DFT results

At the r²SCAN level, the S-intercalated hcp Ru(0001) / hcp Ru(0001) junction at 7 S atoms per nm² (lower layer first, close-packed rows parallel) (remark: an idealized interface; a lower structure may exist) shows a mean Bader charge of the interlayer's S atoms of -0.54 e and a shortest S-Ru distance of 2.24 Å.